Calculated properties

1. Pm-3m Mg3NF3(100) on P21/c As2Se3(010): r²SCAN+rVV10 work of separation W_sep 0.444 J/m^2, smallest cross-interface atomic separation 2.83 Å, interfacial dipole -0.413 eV
2. Pnma GdGaO3(100) on F-43m ZnS(110): r²SCAN+rVV10 work of separation W_sep 1.28 J/m^2, smallest cross-interface atomic separation 2.01 Å, interfacial dipole -1.08 eV
3. AlB2-type YSi₂(101̄0)/GdSb(100) interface: r²SCAN+rVV10 work of separation W_sep 1.09 J/m^2, smallest cross-interface atomic separation 2.68 Å, contact potential difference 0.425 eV
4. Fe₃C(010)/rhombohedral Al₂O₃(011̄2) interface: r²SCAN+rVV10 (remark: this method failed a lab check: work of separation) work of separation W_sep 2.12 J/m^2
5. GeAsSe(001)/CsO(010) interface: r²SCAN+rVV10 work of separation W_sep 0.334 J/m^2, smallest cross-interface atomic separation 3.26 Å, interfacial dipole 1.71 eV
6. SrO(100)/ScAlN₂(110) [wurtzite (10-10)] interface, fit 3: r²SCAN+rVV10 work of separation W_sep 1.16 J/m^2, smallest cross-interface atomic separation 1.88 Å, interfacial dipole -1.75 eV
7. Nb(110)/MnPd(101) interface: r²SCAN+rVV10 work of separation W_sep 3.63 J/m^2, smallest cross-interface atomic separation 2.60 Å, contact potential difference -0.0276 eV
8. ScAl₃(110)/Gd₂BiO₂(101) interface: r²SCAN+rVV10 work of separation W_sep 1.39 J/m^2, smallest cross-interface atomic separation 1.89 Å, contact potential difference -0.324 eV
9. Ag₂MoO₄(111)/SrGa₂Te₄(010) interface: r²SCAN+rVV10 work of separation W_sep 1.26 J/m^2, smallest cross-interface atomic separation 2.33 Å, interfacial dipole 1.71 eV
10. YSi(111)/Pt₃Te₄(0001) interface: r²SCAN+rVV10 work of separation W_sep 1.20 J/m^2, smallest cross-interface atomic separation 2.58 Å, contact potential difference -1.11 eV
11. α-W(111)/CaMg₂Sb₂(0001) interface: r²SCAN+rVV10 (remark: this method failed a lab check: work of separation) work of separation W_sep 2.73 J/m^2
12. WC(101̄0)/AlSb(110) interface: r²SCAN+rVV10 (remark: this method failed a lab check: work of separation) work of separation W_sep 1.64 J/m^2